Formula & Case & Functional & Remark & Result \\
\hline
amorphous HfO2 with 6.7×10¹⁴ OH/cm² & reaction O-H* + Hf(NMe2)4 → O-Hf(NMe2)3* + HNMe2 (Hf(NMe2)4 = tetrakis(dimethylamido)hafnium) at a full inhibitor layer of pivalic acid (bound by tBuCOOH + OH* → C5H9O2* + H2O; 3.3 per nm²), 1.19 nm² cell & HSE06-D3(BJ)//r²SCAN+rVV10 & not checked against measurements; a surface atom is drawn up, over an unknown barrier; an unconfirmed saddle; one patch of a glass that a learned potential made & transition-state energy (relative to the separated reactants) 1.90 eV; activation barrier (from the adsorbed state) 2.57 eV; shift of the transition-state energy by the inhibitor (inhibited less uninhibited surface, each at its best site) 3.96 eV \\
methylated amorphous SiO2 (a model of SiOCH), with 2.8 Si-CH3 and 1.4 OH per nm² & reaction [C4H6O2]H* + RuO4 → [C4H6O2]ORuO2(OH)* at a full inhibitor layer of butanoic acid (bound by nPrCOOH + OH* → C4H7O2* + H2O; 0.7 per nm²), 1.45 nm² cell & HSE06-D3(BJ)//r²SCAN+rVV10 & not checked against measurements; its electronic state is in doubt; one patch of a glass that a learned potential made; the slab may have a lower form & transition-state energy (relative to the separated reactants) 0.55 eV; activation barrier (from the adsorbed state) 1.02 eV \\
amorphous Si3N4 with 4.3 NH2 and 4.3 NH per nm² & reaction N-H* + MoCl5 → N-MoCl4* + HCl at a full inhibitor layer of 1,2-ethanedithiol (bound by ethanedithiol + NH2* → C2H5S2* + NH3; 3.4 per nm²), 1.16 nm² cell & r²SCAN+rVV10 & not checked against measurements; its edge-sharing tetrahedra may be unusually reactive; one patch of a glass that a learned potential made; the reference layer relaxed to a lower form; the slab has a lower form & transition-state energy (relative to the separated reactants) 1.22 eV; activation barrier (from the adsorbed state) 2.29 eV; shift of the transition-state energy by the inhibitor (inhibited less uninhibited surface, each at its best site) 2.22 eV; reaction energy (from the separated reactants to the adsorbed products) 0.05 eV; reaction energy (from the separated reactants to the separated products) -0.10 eV \\
hydroxylated (-111) surface of monoclinic ZrO2, with 4.5 bridging OH groups per nm² & reaction [C2H5O]* + Hf(NMe2)4 → NMe2* + [C2H5O]Hf(NMe2)3 (Hf(NMe2)4 = tetrakis(dimethylamido)hafnium) at a full inhibitor layer of ethanol (bound by EtOH + OH* → C2H5O* + H2O; 4.5 per nm²), 1.33 nm² cell & rev-vdW-DF2//r²SCAN+rVV10 & not checked against measurements; from a constrained structure, not a true saddle & transition-state energy (relative to the separated reactants) 1.13 eV; activation barrier (from the adsorbed state) 1.67 eV \\
clean Mo(110) & reaction MoO2(acac)2 → C10H13MoO6* + H* (by C-H scission; MoO2(acac)2 = bis(acetylacetonato)dioxomolybdenum) at a full inhibitor layer of acetic acid (bound by AcOH → C2H3O* + O* + ½ H2; 3.9 per nm²), less one molecule per cell,, 1.54 nm² cell & optB88-vdW//r²SCAN+rVV10 & not checked against measurements & transition-state energy (relative to the separated reactants) -2.13 eV; activation barrier (from the adsorbed state) 1.07 eV; shift of the transition-state energy by the inhibitor (inhibited less uninhibited surface, each at its best site) 3.61 eV \\
AlN(0001) with 3/4 ML NH2 and 1/4 ML NH3 on the top-layer Al atoms & reaction N-H* + MoO2Cl2 → N-MoO2Cl* + HCl, 1.00 nm² cell & optB88-vdW//r²SCAN+rVV10 & r2SCAN+rVV10 missed its lab check on barriers; a higher saddle may lie on the way; a lower path may exist; other bonds change too; the polar slab has an unscreened field; the saddle may be that of another motion & transition-state energy (relative to the separated reactants) -0.10 eV \\
bare Ru(0001) & reaction [C6H5N]H* + Ta(NtBu)(NMe2)3 → [C6H5N]Ta(NtBu)(NMe2)2* + HNMe2 (Ta(NtBu)(NMe2)3 = (tert-butylimido)tris(dimethylamido)tantalum) at a full inhibitor layer of aniline (bound by aniline → C6H6N* + ½ H2; 1.9 per nm²), 1.57 nm² cell & rev-vdW-DF2//r²SCAN+rVV10 & not checked against measurements & transition-state energy (relative to the separated reactants) -0.11 eV; activation barrier (from the adsorbed state) 0.83 eV; reaction energy (from the separated reactants to the adsorbed products) -0.86 eV; reaction energy (from the separated reactants to the separated products) -0.72 eV \\
amorphous Al2O3 with 7.2×10¹⁴ OH/cm² & reaction Hf(MeCp)2Me(OMe) → Hf(MeCp)2(OMe)* + Me* (Hf(MeCp)2Me(OMe) = methoxo(methyl)bis(methylcyclopentadienyl)hafnium), 2.22 nm² cell & optB88-vdW//r²SCAN+rVV10 & r2SCAN+rVV10 missed its lab check on barriers; one patch of a glass that a learned potential made; the slab has a lower form & transition-state energy (relative to the separated reactants) -0.34 eV \\
organosilicate glass (SiCOH) with 25% of its bridges as Si-CH2-Si (Si32C16O48H32 model) & reaction Si-O + NH3 → Si-NH2 + H-O of one molecule with one Si-O bond, mean over 3 typical bonds & r²SCAN on r²SCAN+rVV10 geometries & barely checked against measurements; the glass is a bond-switching model; probably about 0.2 eV too low, to judge by coupled cluster on molecules & transition-state energy (relative to the free gas and the empty glass) 2.23 eV; activation barrier (from the molecule's lowest state beside the bond) 2.21 eV \\
phosphorus-doped oxide (PSG) with 1 P per 8 Si (Si32P4O74 cell) & reaction P=O + H2O → P(OH)-OH of one molecule with one P=O bond, mean over 3 typical bonds & r²SCAN on r²SCAN+rVV10 geometries & barely checked against measurements; the glass is a bond-switching model; probably about 0.2 eV too low, to judge by coupled cluster on molecules & transition-state energy (relative to the free gas and the empty glass) 1.25 eV; activation barrier (from the molecule's lowest state beside the bond) 1.62 eV \\
clean W(110) & reaction Hf(NMe2)4 → C8H23HfN4* + H* (by C-H scission; Hf(NMe2)4 = tetrakis(dimethylamido)hafnium) at a full inhibitor layer of HCOOH (bound by HCOOH → CHO2* + ½ H2; 7.4 per nm²), less one molecule per cell,, 1.48 nm² cell & optB88-vdW//r²SCAN+rVV10 & not checked against measurements & transition-state energy (relative to the separated reactants) 0.08 eV; activation barrier (from the adsorbed state) 1.14 eV; shift of the transition-state energy by the inhibitor (inhibited less uninhibited surface, each at its best site) 3.01 eV; reaction energy (from the separated reactants to the adsorbed products) -0.17 eV \\
Si36N22C28H54 model of a-SiCN:H at 39 at% H & reaction Si-C + H2O → Si-OH + H-C of one molecule with one Si-C bond, lowest found in a search over such bonds & r²SCAN+rVV10 & barely checked against measurements; the glass is a bond-switching model; probably about 0.2 eV too low, to judge by coupled cluster on molecules & transition-state energy (relative to the free gas and the empty glass) 0.51 eV \\
Si2N2O in the amorphous state & reaction Si-O + HBr → Si-Br + H-O of one molecule with one Si-O bond, at one 1.64 Å bond picked as typical, with the attacked Si bonded to 1 O and 3 N, and the leaving O to 2 Si at an angle of 126° to the bond & r²SCAN on r²SCAN+rVV10 geometries & barely checked against measurements; a learned potential made the glass; probably about 0.2 eV too low, to judge by coupled cluster on molecules; the highest of 2 saddles & transition-state energy (relative to the free gas and the empty glass) 3.62 eV; activation barrier (from the molecule's lowest state beside the bond) 2.94 eV \\
amorphous Ta2O5 with 4.7×10¹⁴ OH/cm² & reaction MoCl5 → MoCl4* + Cl* at a full inhibitor layer of butanethiol (bound by BuSH + OH* → C4H9S* + H2O; 3.1 per nm²), 1.27 nm² cell & r²SCAN+rVV10 & not checked against measurements; an unconfirmed saddle; one patch of a glass that a learned potential made; other bonds change too; the slab has a lower form & transition-state energy (relative to the separated reactants) -0.58 eV \\
bare Cu(111) & reaction HfCp(NMe2)3 → C11H22HfN3* + H* (by C-H scission; HfCp(NMe2)3 = (cyclopentadienyl)tris(dimethylamido)hafnium) at a full inhibitor layer of butyl(dimethylamino)dimethylsilane (bound by SiMe2(nBu)(NMe2) → SiC8H20N* + ½ H2; 1.3 per nm²), 1.48 nm² cell & rev-vdW-DF2//r²SCAN+rVV10 & not checked against measurements & transition-state energy (relative to the separated reactants) 0.52 eV; activation barrier (from the adsorbed state) 1.31 eV; shift of the transition-state energy by the inhibitor (inhibited less uninhibited surface, each at its best site) 0.86 eV \\
In2O3 in the amorphous state & reaction In-O + H2O → In-OH + H-O of one molecule with one In-O bond, at one 2.23 Å bond picked as typical, with the attacked In bonded to 6 O, and the leaving O to 4 In at angles of 101°, 103° and 114° to the bond & r²SCAN on r²SCAN+rVV10 geometries & barely checked against measurements; a learned potential made the glass; other bonds change too; probably about 0.2 eV too low, to judge by coupled cluster on molecules; the search is unsure in glasses with a metal; includes a lasting rearrangement of the glass & transition-state energy (relative to the free gas and the empty glass) 1.49 eV \\